First-principles data

At the DFT (r2SCAN) level, (Zn, Ti)-codoped w-AlN with Zn on 8.33% and Ti on 8.33% of cation sites ((0001) film, equibiaxial strain +1%, one SQS realization, cell contents Al40Zn4Ti4N48) (remark: the same calculation in r2SCAN+rVV10 missed its lab check) shows an εxx^∞ (x ⊥ c) of 4.71 and an optical dielectric constant along the c-axis of 5.09.

According to optB86b-vdW, a 5-layer stack of WSe2 in AbA CaC AcA CaC AcA stacking (sites lettered from the bottom, anions in capitals) (remark: not checked against measurements) has an in-plane lattice parameter a constrained to the monolayer value of 3.297 angstrom, an areal binding energy per interlayer interface of 25.28 meV Å⁻², a potential step (top vacuum minus bottom vacuum) of 50.6 mV and an out-of-plane dipole moment per unit area P_2D (positive upward) of 0.448 pC/m.

According to hybrid DFT (HSE06), an O vacancy near the interface of amorphous HfO2 on amorphous InGaZn4O7 (1.0 Å into the amorphous HfO2 from interface 1, at a site bonded to 2 Hf + 1 Zn) (remark: one site in one model; the defect moves or rebonds away from this site) has a total spin magnetic moment (q = +2) of 0.00 μB and a min. Zn-Hf distance across vacancy (charge state +2) of 3.31 angstrom.

At the B2GP-PLYP-D3(BJ)//ωB97X-D3(BJ) level, the gas-phase dissociative ionization e⁻ + TaCl4(StBu) → TaCl3(StBu) + Cl⁺ + 2 e⁻ (remark: not checked against measurements) shows a thermochemical onset at 0 K of 16.48 eV.

According to r2SCAN+rVV10, S substituting for Mo at the coincidence interface of tetragonal MoSi2(110) with two sheets of graphene (most stable site, one solute atom per 0.71 nm², matched at 4:13 surface cells, rotated by 13.9°, graphene strained by 2.1% and 1.8%) (remark: an idealized interface, with no sites tried inside the graphene) has a minimum S-Si distance from the solute of 2.13 angstrom, a minimum S-Mo distance from the solute of 2.52 angstrom, a minimum S-C distance from the solute of 2.66 angstrom, a Bader charge of the S solute of -1.40 e and a V_Vor(S solute) of 18.2 Å3.

According to LAK on r2SCAN geometries, an O atom (bonded to 3 Zn; 2.92 Å from the defect) at an O vacancy holding one H (charge -1; as H on metal; the missing O was bonded to 1 Ga and 2 Zn; nearest metals Zn at 1.8 Å, Zn at 2.1 Å, Zn at 2.7 Å, Zn at 2.7 Å and Ga at 2.9 Å) in amorphous gallium zinc oxide with an atomic Ga:Zn ratio of 1:5 (remark: such values missed their lab check; a learned potential made the glass; metals trap two of the electrons, and in HSE06 such forms are almost never as stable as charge +1) has a C_Q(¹⁷O) of 2.78 MHz.

At the DFT (r2SCAN) level, an H atom (neighbours Zn at 1.78 Å (which has 3 O), In at 1.93 Å (5 O), Zn at 2.16 Å (4 O); nearest O at 2.55 and 2.56 Å) at an O vacancy holding one H (charge -1; as H on metal; the missing O was bonded to 2 In, 1 Ga and 1 Zn; nearest metals Zn at 1.7 Å, Ga at 1.7 Å, In at 2.0 Å, In at 2.3 Å and Zn at 3.2 Å) in a-InGaZnO4 model prepared by cooling at 3 K/ps (remark: such values missed their lab check, which had only other elements; a learned potential made the glass; it may ionize in a larger cell; metals trap two of the electrons, and in HSE06 such forms are almost never as stable as charge +1) shows a nuclear quadrupole coupling constant C_Q of ²H of 0.052 MHz and an asymmetry parameter of the nuclear quadrupole interaction of 0.23.

At the PBE0-D3(BJ) level, the gas-phase reaction TaCl4(OSiH3) → TaCl4 + OSiH3 shows a reactant Ta-O distance to the leaving group of 1.831 angstrom, a total Wiberg-Mayer bond order to the leaving ligand of 1.14, a relaxed force constant of the breaking bond of 470 N/m, a Bader charge of the leaving ligand in the reactant of -0.49 e and a De (frozen fragment geometries) of 546 kJ/mol.

According to transition-state theory on r2SCAN+rVV10, HfCl4 adsorbed on a full inhibitor layer of butylphosphonic acid (bound by BuPO3H2 + OH* → PC4H10O3* + H2O; 3.4 per nm²) on amorphous TiO2 with 4.1 OH per nm² (1.46 nm² cell, gas at 10 Pa) (remark: not checked against measurements; one patch of a glass that a learned potential made; with estimated vibrations) has a log10 θeq of the intact molecule at 250 °C, neglecting reactions of 0.0.

At the DFT-PBEsol level, interstitial H at the Σ9 (221)[1-10] symmetric tilt grain boundary in fluorite CoSi2 (one solute atom per 1.27 nm²) (remark: not checked against measurements) shows a Rice-Wang strengthening energy per solute atom (positive = strengthening, negative = embrittling), solute in its most stable site on either fracture surface of -0.52 eV.

At the ωB97M-V//ωB97X-D3(BJ) level, gaseous SiS (name: silicon monosulfide) shows a ground state multiplicity M of 1.

At the r2SCAN+rVV10 level, the (11-20)-oriented 180° domain wall in AlN with the wurtzite structure (armchair inversion domain wall, biaxial strain of -3% normal to the polar axis) (remark: this method missed its lab check) shows an expansion normal to the domain wall of 3 pm.

According to PBEsol ΔSCF on HSE06 geometries, an O atom (bonded to 3 Al at 1.74 to 1.85 Å; 2.4 Å from the defect's centre; 3.0 Å into the amorphous Al2O3 from the interface) at an O vacancy (charge 0; 1.9 Å into the amorphous Al2O3 from the interface) in a stack of amorphous HfO2 on amorphous Al2O3 (remark: atoms' shifts narrowly missed their lab check; one small model of the interface; the band offset between the layers probably has the wrong sign) has a ΔBE(O 1s) vs. the interior mean of defect-free amorphous HfO2 of 0.72 eV, an initial-state component of the O 1s binding-energy shift, referenced to the average peak position inside the pristine a-HfO2 of -0.23 eV and a final-state relaxation component of the oxygen 1s photoemission shift from the average line inside the amorphous HfO2 before the defect is introduced of 0.95 eV.

According to ωB97M-V//ωB97X-D3(BJ), the gas-phase dissociative electron attachment e⁻ + BH2(NHtBu) → BH2 + NHtBu⁻ (remark: not checked against measurements) has a thermochemical onset at 0 K of 5.16 eV.

At the HISS level, the Cl_O defect in a-In-Ga-O (In/Ga = 2/1) (O site with original O–In bond lengths of 2.16, 2.17, 2.25 and 2.30 Å, EF at the CBM, referenced to ½Cl2 and ½O2) (remark: a learned potential made the glass; not checked against measurements; one site in one model; may include the glass's own relaxation) shows a charged-state formation energy (q = +1) of 2.35 eV and a charged-state formation energy (q = -1) of 4.35 eV.

According to TASK on r2SCAN geometries, monoclinic β-Ga2O3 (C2/m) with 8.33% of the Ga atoms replaced by Zr (3.2×10²¹ cm⁻³) (r2SCAN cell dimensions of the dopant-free crystal, periodic neutral dopants on 6-coordinate sites with O ligands, spin-orbit effects excluded) (remark: not checked against measurements; one dopant per cell can't show mixed charge states; dopant states pin the Fermi level, so the carrier count is an estimate) has a free-electron count per dopant of 0.81.

At the r2SCAN+rVV10 level, one Re atom on substrate-free graphene with a V6 hole (one C6 ring removed) and one F attached to each of its 6 rim atoms (remark: this method missed its lab check; a second code binds it more weakly; a lower state that displaces an atom of the sheet isn't counted) shows an E_bind at the most favourable binding site, free-atom reference, positive when bound of 0.87 eV.

At the DFT (r2SCAN) level, P on Si's site in NiSi (Pnma) (remark: not checked against measurements) shows a formation energy relative to the most stable P site in the extreme Ni-rich limit, where a native defect has zero formation energy of 0.00 eV, a formation energy relative to the most stable P site in the extreme Si-rich limit, where a native defect has zero formation energy of 0.00 eV and a defect formation energy relative to the lowest-energy P site, with chemical potentials halfway between their extremes of 0.00 eV.

According to DFT (r2SCAN), an O atom (bonded to 3 In and 1 Zn; 2.99 Å from the defect) at interstitial H (charge +1; as a hydroxyl; nearest metals Zn at 2.3 Å, Zn at 2.6 Å, In at 2.6 Å, In at 2.6 Å and Ga at 2.8 Å) in amorphous In-Ga-Zn-O (In:Ga:Zn = 5:1:3) (remark: such values missed their lab check; a learned potential made the glass; the sign means little, as η is near 1) has a C_Q(¹⁷O) of 1.69 MHz and an asymmetry parameter of the nuclear quadrupole interaction of 0.95.

At the transition-state theory on rev-vdW-DF2//r2SCAN+rVV10 level, the reaction [C5H4N]* + Ru(EtCp)2 → EtCp* + [C5H4N]Ru(EtCp)* (Ru(EtCp)2 = bis(ethylcyclopentadienyl)ruthenium) at a full inhibitor layer of pyridine (bound by pyridine → C5H4N* + ½ H2; 4.6 per nm²), less one molecule per cell, on clean (110) facet of Mo (in-plane cell area 1.54 nm², pressure of the gas 10 Pa) (remark: not checked against measurements; from a constrained structure, not a true saddle; with estimated vibrations) shows a log10(k/s⁻¹) from the adsorbed state at 250 °C of -21.3.

According to ωB97M-V//r2SCAN+rVV10, the reaction O-H* + MoO2Br2 → O-MoOBr2(OH)* on amorphous WO3 with 4.1 OH/nm² (model of the native oxide on W) (simulation cell cross-section 1.46 nm²) (remark: r2SCAN+rVV10 missed its lab check on barriers; a lower path may exist; one patch of a glass that a learned potential made) has an ETS − EIS, with the adsorbed state as initial state (IS) of 0.77 eV and an apparent activation energy relative to the separated reactants of 0.00 eV.

At the DD-RSH-CAM level, interstitial Na in C (Fd-3m) shows a shortest Na–C bond length, q = +1 of 1.72 angstrom and a shortest Na–C bond length, q = 0 of 1.72 angstrom.

At the DFT (r2SCAN) level, AlN (wurtzite), Fe content 4.17% of cation sites (unstressed single-domain crystal, disorder represented by a single Al46Fe2N48 quasirandom cell) (remark: not checked against measurements) shows a stress-form piezoelectric constant (e33) of 1.43 C/m², a stress-form piezoelectric constant (e31) of -0.56 C/m², a stress-form piezoelectric constant (e15) of -0.29 C/m² and an e31,f of -0.97 C/m².

At the HSE06 on r2SCAN+rVV10 geometries level, a free-standing (001) film of 5 cation layers cut from monoclinic (P21/c) HfO2 (bare) (remark: this method missed its lab check; the k-mesh can miss a band edge) shows an ionization energy from the bulk VBM averaged over both surfaces of 8.50 eV.

At the optB88-vdW//r2SCAN+rVV10 level, the reaction C7H5O* + H2 → benzaldehyde + H* at a full inhibitor layer of benzaldehyde (bound by benzaldehyde → C7H5O* + ½ H2; 2.0 per nm²) on clean (110) facet of W (simulation cell cross-section 1.48 nm²) (remark: r2SCAN+rVV10 missed its lab check on layers' densities and losses) shows an E(adsorbed products) − E(separated reactants) of -0.79 eV, an overall reaction energy, separated reactants to separated products of 3.14 eV and an energy required to desorb the gaseous product of 3.94 eV.

According to DFT (r2SCAN), an interstitial O2 molecule in amorphous In-Zn oxide (In:Zn = 5:1) (at a site beside a void where it rests at charge 0 as a triplet O2 molecule, with O bonded to no metal, and O bonded to no metal, Fermi level at the conduction band minimum, against O2 gas) (remark: a learned potential made the glass; not checked against measurements, and a related check on crystals missed; without dispersion; one site in one model; in a larger cell the conduction band may take its electrons) has a charged-state formation energy (q = -1) of 0.44 eV.

At the DFT (r2SCAN) level, a Zn atom (neighbours O at 1.90, 1.91 and 1.98 Å; nearest metal Zn at 2.86 Å; 2.0 Å from the defect) at an O vacancy (charge +1; the missing O was bonded to 4 Zn; nearest metals Zn at 1.8 Å, Zn at 1.9 Å, Zn at 2.0 Å, Zn at 2.3 Å and Ga at 3.5 Å) in amorphous In-Ga-Zn-O (In:Ga:Zn = 1:1:4) (remark: a learned potential made the glass; this form is never the stable one in HSE06) shows a site-projected s spin magnetisation (PAW sphere) of 0.006 electrons, a p-orbital spin population in the atom's PAW sphere of 0.023 electrons and an on-site d spin population (PAW sphere) of 0.014 electrons.

At the PBEsol (partly with r2SCAN force constants) + T-matrix and Boltzmann transport level, zinc at the gallium position (ZnGa) in hexagonal gallium nitride (defect charge -1, conc. 1E20 cm-3, temp. 300 K, relaxation-time approx., w/o free-carrier scattering) (remark: the same calculation in r2SCAN missed its lab check on dopants that give free carriers; the defect's scattering is probably a little low) shows an upper cutoff frequency for 50% of the cumulative phonon thermal conductivity of 2.7 THz and a phonon mean free path at 50% cumulative thermal conductivity of 560 nm.

According to B2GP-PLYP-D3(BJ)//ωB97X-D3(BJ), the gas-phase ion-pair formation e⁻ + Si(NHSiMe3) → Si⁻ + NHSiMe3⁺ (rearranged) + e⁻ (remark: not checked against measurements) has a thermochemical onset at 0 K of 8.95 eV.

According to DFT-PBEsol, the P21/c monoclinic phase of ZrO2 with Cd dopants at 9.38% of cation sites and charge-neutralizing O vacancies at 4.69% of sites (zero external stress, random alloy modelled by one Zr29Cd3O61 SQS) (remark: not checked against measurements) has a smallest pseudocubic lattice constant of 5.159 angstrom, an intermediate pseudo-cubic cell parameter of 5.181 angstrom and a maximum pseudocubic lattice parameter of 5.313 angstrom.

According to r2SCAN+rVV10 with PBEsol's Born charges and ε∞, rutile TiO2 with 2 In for Ti and 2 F for O in 8 formula units (lowest arrangement found, stress-free, space group Amm2, the ideal rutile cell's axes a ≤ b, single domain at 0 K and fixed strain) (remark: this method missed its lab check; undoped rutile TiO2 comes out much too soft) has a lowest principal value of the static dielectric constant κ of 19.7, a middle eigenvalue of ε_static of 39.1 and a largest principal static dielectric constant of 101.

According to ωB97X-D3(BJ), gaseous MoO(CH3O)Cl2 has a total dipole moment of 3.70 D.